Simulation summary

crystal	symmetry	system	functional	remark	result	experimental value
TiZnAl	P63/mmc	-	DFT-HSE06	-	calculated band gap 0.0 eV	-
TiW2Mn	P4/nmm	-	DFT-PBEsol	-	reflectance at 589 nm 59.38 %; refractive index at 589 nm 4.178; refractive index at 193 nm 1.075	-
TiCo2Sn	P4/mmm	+1% biaxial strain in the (001) plane, other dimensions held	DFT-PBEsol	-	lowest optical phonon at the zone centre (negative if imaginary) 132.2 cm⁻¹	-
ZnRu3Hf4	P4/mmm	under an applied pressure of 6 GPa	DFT (LDA)	-	density of states within about 0.2 eV of the Fermi level 0.277 states/eV per atom	-
Co2HfP2	I4/mmm	-	PBEsol+DMFT	-	largest lasting moment of a d shell in the paramagnet 0.238 μB; largest instantaneous moment of a d shell 1.333 μB; mass enhancement of the quasiparticles 1.425	-
Sc4Sb2PSe	P4/mmm	-	DFT-HSE06	-	lowest optical phonon at the zone centre (negative if imaginary) 71.23 cm⁻¹	-
Ni2Mn3Cr	Amm2	under an applied pressure of 12 GPa	PET-OMAD-S (machine-learned potential)	-	volume 10 Å³/atom	-
Pb4Po3Te	Pm-3m	-	mBEEF	-	volume 35 Å³/atom	-
CrAsS4	C2/m	C2 before optimization	rVV10	-	largest spin moment on one atom 2.621 μB; energy relative to the C2/m (form 1) structure 0.000 meV/atom	-
Sn3Hf2S2Se8	P3m1	-	HSE06+D3	-	calculated smallest direct gap 1.669 eV	-
Sn3Ta5	I4/mcm	-	r2SCAN+rVV10	doubtful: it includes the strain energy of another functional's geometry	formation energy 0.0 eV/atom	-
chalcopyrite ZnGeP2	I-42d	+2% [110] uniaxial strain	DFT-HSE06	-	calculated band gap 1.9 eV	unstrained ZnGeP2 (chalcopyrite, I-42d): band gap 2.2 eV (0 K, direct)
BaSrTl4O4	P2/m	-	r2SCAN+rVV10	-	mean distance from the O site to its 6 nearest neighbours 2.596 Å	-
FeYI	P-3m1	-	DFT (LDA)	doubtful: it includes the strain energy of another functional's geometry	formation energy -1.0 eV/atom	-
CuNiO2	C2/m	-	SevenNet-0 (machine-learned potential)	-	volume 11 Å³/atom	-
KVHFBr2	Pmmm	-	DFT-HSE06	-	net magnetic moment 0.3 μB/atom	-